Q: What does r²SCAN+rVV10 give for LiGaH₄ in I4₁/a?
A: The cell volume per atom is 9.5 Å3/atom.

Q: What does r2SCAN give for Ti3Fe3CoAl in Pmm2?
A: The cell volume per atom is 12.4 Å3/atom.